Calculated properties

When the removal of one surface atom as AgH(g) on initially bare Ag(111), after adsorbing 20.8 H per nm² (0.86 nm² cell) is calculated with RPBE//r2SCAN+rVV10 (remark: not checked against measurements; a rebuilt layer, which a real surface needn't reach; an upper bound), the energy cost of removal at the easiest site found, with any ligands abstracted from the surface is 1.73 eV.